## Mo₃CuCaNa₃O₁₂ (#206)
r2SCAN results
magnetization M: 0.00 μB per atom